Calculated properties

* reaction Co(tmeda)Cl2* → Co(CH3N(CH2)CH2CH2N(CH3)CH3)Cl2* + H* on Si-terminated CoSi2(111) precovered with 6.1 Co per nm², 1.49 nm² cell, tmeda: tetramethylethylenediamine: r2SCAN+rVV10//rev-vdW-DF2 (remark: the same calculation in rev-vdW-DF2 missed its lab check on clean surfaces' barriers; the barrier may be too high, as the path starts above the reactants' lowest state; may include the slab's own magnetism) energy of the activated complex relative to the reactant in the gas phase -1.28 eV
* wurtzite aluminum nitride [P6_3mc], complex formed by a Hf-for-Al substitution and the H interstitial, charge -1, spin 1/2, about C1 symmetry, nucleus: Hf with 1 H at 1.86 Å and 4 N at 2.03 to 2.15 Å, part of the defect and with the most spin: r2SCAN on HSE06 geometries (remark: hardly checked against measurements for such a metal; the orbital term is left out, and may be large; the isotropic part lacks core polarization) ¹⁷⁷Hf isotropic hyperfine parameter a_iso 117 MHz, ¹⁷⁷Hf dipolar HFC A_dip (A∥ = A_iso + 2A_dip) 22.9 MHz
* adsorbate-free Mo(110), band of the in-plane vibration of H bonded to three Mo (mixed with the up-and-down vibration of H bonded to three Mo; the higher in wavenumber of 2 such; one mode per cell) at the reacting site after the step SiHMe3 → SiMe3* + H*, 1.1 nm² per periodic cell: rev-vdW-DF2 (remark: not checked against measurements; the product may have lower forms) infrared intensity I⊥ (per cell, field perpendicular to the surface plane) 0.5 km/mol
* o-hafnium oxide [Pca2_1], complex formed by an Al-for-Hf substitution and a N-for-O substitution, charge +1, spin 1/2, on the O site with 3 Hf at a mean 2.10 Å, about C1 symmetry, nucleus: Al with 4 O at 1.81 to 2.02 Å and 1 N at 1.93 Å, part of the defect, 1.93 Å from the atom with the most spin: r2SCAN on HSE06 geometries (remark: the electron may be partly the host's own) ²⁷Al quadrupolar coupling constant -9.97 MHz, spin-up minus spin-down electron count in the atom's Voronoi cell -0.006 electrons
* SiH3N(CH3)2 adsorbed on the N(CH3)2-precovered Si-terminated TaSi2(10-12) surface (3.9 N(CH3)2/nm²), slab cell with a surface area of 1.53 nm²: r2SCAN+rVV10//rev-vdW-DF2 (remark: the same calculation in rev-vdW-DF2 missed its lab check on clean surfaces; an adsorbed state may be short-lived; it may split as it lands) Ead (negative = bound) -0.41 eV
* gaseous InCl3(NH3), name: amminetrichloroindium: binary-encounter-Bethe (BEB) theory on G0W0 levels//ωB97X-D3(BJ) (remark: not checked against measurements) position of the maximum in the electron ionisation cross-section 72 eV
* reaction Ir(hfac)(CO)2* → Ir(CO)2* + hfac* on Ir(111) precovered with 6.2 CH3 per nm², 1.61 nm² cell, hfac: hexafluoroacetylacetonate: harmonic transition-state theory on RPBE//rev-vdW-DF2 (remark: the barrier may be too high, as the path starts above the reactants' lowest state; may be too fast, as any rise to the separated fragments isn't counted) base-10 logarithm of the reaction probability per incident gas molecule at 300 °C, if not blocked by the layer -45.0
* one Br atom on free-standing monolayer 1H-MoS2 with two S vacancies, one in each face and as close as they can be, where it lands: r2SCAN+rVV10 out-of-plane distance from the sheet's midplane 1.92 Å, net Bader charge of bromine -0.38 e, μ_Br (PAW sphere) 0.01 μB, minimum Br(guest)–Mo(sheet) distance 2.57 Å, maximum displacement d_max of any atom in the sheet 0.25 Å, net magnetic moment 1 μB
* reaction Ru(C2H5)Cp(CO)2* → Ru(C2H5)Cp(CO)* + CO* on Ru(10-15) precovered with 8.9 O per nm², slab cell with a surface area of 1.69 nm²: harmonic transition-state theory on r2SCAN+rVV10//rev-vdW-DF2 (remark: the same calculation in rev-vdW-DF2 missed its lab check on clean surfaces' barriers; the layer has a lower arrangement that the search missed; the barrier may be too high, as the path starts above the reactants' lowest state; the layer rearranges into a higher form than its reference, and a lower one may exist; the search may have missed a lower arrangement of the layer; may be too fast, as any rise to the separated fragments isn't counted) base-10 logarithm of the reaction probability per incident gas molecule at 300 °C, if not blocked by the layer 0.0
* titanium nitride [Fm-3m], decohesion at a (100) layer of vanadium atoms substituting for titanium, areal density of V 2.79 per nm² (1 every 4 planar primitive cells), neutral cell, future cleavage plane between layers 2.12 Å apart with Ti and N outermost on each face, V sheet in the bulk before fracture: DFT-r2SCAN V Bader charge 1.57 e, shortest V-N interatomic distance 2.123 Å, local magnetic moment on V 1.48 μB, length increase ΔL perpendicular to the sheet 0.02 Å
* amorphous Ga-Zn oxide (Ga:Zn = 1:1), Ga atom (bonded to 4 O at 1.83 to 1.86 Å), defect-free, quenched sample 7: LAK on r2SCAN geometries (remark: such values missed their lab check; a learned potential made the glass) NQCC C_Q for Ga-71 -7.8 MHz
* intermediate in the gas-phase ligand-exchange reaction ZrF4 + SiH2Cl2 → ZrHF3 + SiHCl2F, spin multiplicity 1, containing both the breaking and the forming bonds: ωB97X-D3(BJ) length of the Zr–F bond that is cleaved in the reaction 2.35 Å, Mayer bond index of the Zr-F bond that the reaction cleaves 0.21, length of the Si–H bond that is cleaved in the reaction 1.69 Å, Mayer bond index of the Si-H bond that the reaction cleaves 0.51, Zr-H internuclear distance for the bond formed in going from reactants to products 1.98 Å, MBO of the Zr–H bond that forms in the reaction 0.42
* otherwise clean Si(001)-2×1, band of the bend of SiH bonded to two Si and Sn (the lower in wavenumber of 2 such; one mode per cell) at the reacting site before the step H* + H* → H2(g) (at the two atoms of one dimer (Si-H and Sn-H)), 2.4 nm² cell: rev-vdW-DF2 (remark: not checked against measurements) infrared intensity I⊥ (per cell, field perpendicular to the surface plane) 0.1 km/mol
* loss of one Cl atom from adsorbed RhCl(PF3)2 to the Rh(211) surface, leaving Rh(PF3)2* and Cl*, at an oxygen precoverage of 7.9 atoms per nm², slab cell with a surface area of 1.78 nm²: RPBE//rev-vdW-DF2 (remark: the surface itself rearranges; the layer rearranges into a higher form than its reference, and a lower one may exist; it may split as it lands; the barrier may be far too high, as the path may not begin at the reactant's lowest pose; the saddle has no imaginary mode on a rigid slab) activation energy from the adsorbed reactant 0.76 eV
* inward diffusion of O at the W(110) surface, the most weakly bound atom of an adsorbed layer of 10.5 O atoms/nm² (6 per cell), with the others left on the surface, from its most stable site up to 2.15 Å deep to that 2.15 to 4.3 Å deep: RPBE on rescaled rev-vdW-DF2 geometries (remark: not checked against measurements; not the effective barrier, as the route passes a lower minimum that would trap the atom) energy of the saddle point relative to the starting site, without zero-point energy 1.52 eV
* indium zinc oxide (amorphous, 1 In per 2 Zn), O atom (bonded to 2 In and 2 Zn; to 2 In and 3 Zn without the defect; 3.44 Å from the defect) at an O vacancy holding two H (charge +2; as one H on metal and a hydroxyl; the missing O was bonded to 2 In and 2 Zn; nearest metals In at 2.1 Å, Zn at 2.1 Å, Zn at 2.4 Å, In at 2.8 Å and Zn at 3.0 Å): DFT-r2SCAN (remark: such values missed their lab check; a learned potential made the glass) ¹⁷O quadrupole coupling constant (C_Q) 1.47 MHz, asymmetry ηQ of the quadrupole coupling tensor 0.25